DFT results

Crystal; Space group; Functional; Result; measured
orthorhombic K2CuVS4; Fddd; DFT-r2SCAN; "theoretical density 2.67 g cm⁻³; E_coh per atom 3.94 eV atom⁻¹"; -
tetragonal Li2Sr8O(O2)8; I4/mmm; DFT-r2SCAN; "theoretical density 4.52 g cm⁻³; energy relative to the most stable decomposition products 46 meV per atom; E_coh per atom 4.48 eV atom⁻¹"; -
trigonal In2Sb2B3N3Te6; P3; rev-vdW-DF2; theoretical density 5.59 g cm⁻³; -
tetragonal Mg3Sb2; I-42d; DFT-r2SCAN; "theoretical density 3.57 g cm⁻³; E_coh per atom 2.56 eV atom⁻¹"; Mg3Sb2 (hexagonal, P-3m1): density 3.99 g/cm³ (298 K)
cubic ReC; Pm-3m; DFT-r2SCAN; "theoretical density 14.23 g cm⁻³; E_coh per atom 6.99 eV atom⁻¹; density of states at the Fermi level 0.427 per eV per atom"; -
orthorhombic Sc3Hf3Os4Ir2; Pmm2; DFT-r2SCAN; "theoretical density 14.95 g cm⁻³; energy relative to the most stable decomposition products 12 meV per atom; E_coh per atom 7.34 eV atom⁻¹; density of states at the Fermi level 0.17 per eV per atom"; -
cinnabar HgTe; -; r2SCAN+rVV10; "theoretical density 8.79 g cm⁻³; E_coh per atom 1.75 eV atom⁻¹"; HgTe (F-43m): density 8.17 g/cm³, cohesive energy 1.64 eV per atom
cubic Na2Cd11; Pm-3; DFT-r2SCAN; "theoretical density 7.22 g cm⁻³; E_coh per atom 1.18 eV atom⁻¹; density of states at the Fermi level 0.32 per eV per atom"; -
monoclinic W6O15N; Pm; DFT-r2SCAN; "theoretical density 7.67 g cm⁻³; energy relative to the most stable decomposition products 31 meV per atom; E_coh per atom 6.48 eV atom⁻¹; density of states at the Fermi level 0.19 per eV per atom"; -
hexagonal InMo3Te3; P6_3/m; r2SCAN+rVV10; "theoretical density 7.35 g cm⁻³; energy relative to the most stable decomposition products -9 meV per atom; E_coh per atom 4.30 eV atom⁻¹"; -
tetragonal Ti2O2Te; P4_2/nmc; r2SCAN+U; "theoretical density 4.98 g cm⁻³; energy relative to the most stable decomposition products 56 meV per atom"; -
orthorhombic CaLu2O4; Pnma; DFT-r2SCAN; "theoretical density 8.20 g cm⁻³; energy relative to the most stable decomposition products 32 meV per atom; E_coh per atom 6.80 eV atom⁻¹"; density 8.09 g/cm³ (CaFe2O4 type, single crystal, X-ray diffraction)
chalcopyrite CdSnSb2; -; r2SCAN+rVV10; "theoretical density 5.73 g cm⁻³; E_coh per atom 2.65 eV atom⁻¹; density of states at the Fermi level 0.001 per eV per atom"; -
orthorhombic FeNi2; Immm; DFT-r2SCAN; "theoretical density 8.78 g cm⁻³; energy relative to the most stable decomposition products 37 meV per atom; E_coh per atom 4.73 eV atom⁻¹; density of states at the Fermi level 0.63 per eV per atom"; FeNi2 (awaruite, Pm-3m): density 8.1 g/cm³ (natural mineral, specific gravity, minor Co, S and SiO2)
orthorhombic Sc2SbTe; Pmma; r2SCAN+rVV10; "theoretical density 5.51 g cm⁻³; energy relative to the most stable decomposition products 8 meV per atom; E_coh per atom 4.71 eV atom⁻¹; density of states at the Fermi level 0.47 per eV per atom"; -
Pd5Ag3Au4; Pmm2; DFT-r2SCAN; "theoretical density 13.94 g cm⁻³; energy relative to the most stable decomposition products -4 meV per atom; density of states at the Fermi level 0.19 per eV per atom"; -
rhombohedral Sc2WB6; R-3m; DFT-r2SCAN; "theoretical density 6.75 g cm⁻³; energy relative to the most stable decomposition products -104 meV per atom; E_coh per atom 6.75 eV atom⁻¹; density of states at the Fermi level 0.08 per eV per atom"; -
monoclinic Ti3Pt3GaGeSi; Cm; DFT-r2SCAN; "theoretical density 9.54 g cm⁻³; energy relative to the most stable decomposition products 42 meV per atom; E_coh per atom 5.65 eV atom⁻¹; density of states at the Fermi level 0.77 per eV per atom"; -
tetragonal HfZrRu2Te2; P-4m2; DFT-r2SCAN; "theoretical density 9.76 g cm⁻³; energy relative to the most stable decomposition products 47 meV per atom; E_coh per atom 5.64 eV atom⁻¹"; -
orthorhombic Al3Ge; Pmma; DFT-r2SCAN; "theoretical density 3.55 g cm⁻³; energy relative to the most stable decomposition products 84 meV per atom; E_coh per atom 3.58 eV atom⁻¹; density of states at the Fermi level 0.34 per eV per atom"; -
tetragonal In2AsSe; P4/mmm; DFT-r2SCAN; "theoretical density 6.71 g cm⁻³; energy relative to the most stable decomposition products 122 meV per atom; E_coh per atom 2.96 eV atom⁻¹; density of states at the Fermi level 0.22 per eV per atom"; -
orthorhombic BeSiN2; -; DFT-r2SCAN; "theoretical density 3.24 g cm⁻³; energy relative to the most stable decomposition products -143 meV per atom; E_coh per atom 5.91 eV atom⁻¹"; density 3.24 g/cm³ (298 K, X-ray)
hexagonal ErHg2; P6/mmm; DFT-r2SCAN; "theoretical density 13.60 g cm⁻³; energy relative to the most stable decomposition products 22 meV per atom; density of states at the Fermi level 0.54 per eV per atom"; -
cubic NaSbSe2; Fd-3m; DFT-r2SCAN; "theoretical density 4.89 g cm⁻³; energy relative to the most stable decomposition products 37 meV per atom; E_coh per atom 2.89 eV atom⁻¹"; NaSbSe2 (β, NaCl type, high-temperature modification, Fm-3m): density 4.68 g/cm³ (directly measured, not X-ray density)